compound; symmetry; method; result
Ga2AuRhSr; P4/nmm, no. 129; MS-B86bl; electronic DOS in a window of about ±0.2 eV centered on the Fermi energy 0.431 states/eV per atom
Cu2NiCo4; R-3m, no. 166; DFT (r2SCAN); "electronic DOS in a window of about ±0.2 eV centered on the Fermi energy 0.655 states/eV per atom; DOS spin polarization near E_F -55.75 %; max. atomic spin moment m_s 1.848 μB"
Ca3TlN; Pm-3m; DFT (r2SCAN); lattice parameter a 4.915 Å
VMnRbBr6; P312, no. 149; vdW-DF-cx; "electronic DOS in a window of about ±0.2 eV centered on the Fermi energy 0.795 states/eV per atom; DOS spin polarization near E_F 100 %; max. atomic spin moment m_s 4.545 μB"